According to PET-OMAD-S (machine-learned potential), Al4PN3 in Pm-3m (remark: doubtful: the cell and its end members may not have kept one structure) has an excess enthalpy over a mechanical mixture of Fm-3m AlN and Fm-3m AlP of 563.5 meV per atom.